Calculated properties

Compound & System & Method & Remark & Arrhenius activation energy of the reaction from the adsorbed state at 250 °C [eV] & log10(k/s⁻¹) from the adsorbed state at 250 °C & log10 of the back-reaction rate constant in s⁻¹ at 250 °C & Decadic logarithm of the reaction probability per incident molecule at 250 °C \\
\hline
methylated amorphous SiO₂ with 2.8 × 10¹⁴ Si-CH₃/cm² and 1.4 × 10¹⁴ OH/cm² (SiOCH model) & reaction O-H* + Ru(C6H6)(chd) → O-Ru(C6H6)(chd·H)* (Ru(C6H6)(chd) = (benzene)(1,3-cyclohexadiene)ruthenium) at a full inhibitor layer of bis(dimethylamino)dimethylsilane (bound by SiMe2(NMe2)2 + H* → SiC4H12N* + C2H7N; 0.7 per nm²), supercell area 1.45 nm², p_gas = 10 Pa & transition-state theory on rev-vdW-DF2//r2SCAN+rVV10 & not checked against measurements; a spectator ligand has slipped on or left its metal; one patch of a glass that a learned potential made; the slab may have a lower form; with estimated vibrations & 2.16 & -9.3 & -1.7 & -22.4 \\